Al2Zn2Cu7 [No. 44]; r2SCAN; width of hyperbolic range: 0.00 eV; mean interband ε2 from 800 to 2500 nm: 35
Co4Cu3BiO12 [No. 204]; r²SCAN+U; bulk over shear modulus: 1.86; longitudinal sound speed: 7.43 km/s; transverse sound speed: 4.16 km/s; mean sound speed: 4.63 km/s; Debye temperature: 660 K; minimum lattice thermal conductivity: 2.0 W/(m K)
Ba3Sc2Sb4 [C2/m]; r²SCAN+rVV10; hole mass (at 9° from c): 0.28 m_e; hole mass (at 9° from the normal to the bc plane): 1.0 m_e; hole mass (along b): 1.4 m_e
PdPt4InGe [P4/mmm]; r2SCAN; energy of formation: -0.48 eV per atom
SnScAgSe3 [No. 62]; r²SCAN+rVV10; mean Bader basin volume (Ag): 21.1 Å³; mean Bader basin volume (Sc): 11.4 Å³; mean Bader basin volume (Sn): 24.6 Å³; mean Bader basin volume (Se): 30.1 Å³
BeGeP2 [I-42d]; r2SCAN; mean Bader charge (Be): 1.60 e; mean Bader charge (Ge): 0.75 e; mean Bader charge (P): -1.17 e
BSCCO-2212 (Cu2Bi2CaSr2O8) [No. 37]; r²SCAN+U+rVV10; mean Bader basin volume (Sr): 16.5 Å³; mean Bader basin volume (Ca): 10.9 Å³; mean Bader basin volume (Bi): 24.9 Å³; mean Bader basin volume (Cu): 9.9 Å³; mean Bader basin volume (O): 14.1 Å³
PtFe7 [No. 229]; r2SCAN; interband ε2 (0.5 eV): 67; interband ε2 (0.75 eV): 38; interband ε2 (1 eV): 25; interband ε2 (1.25 eV): 27; interband ε2 (1.5 eV): 22; interband ε2 (2 eV): 20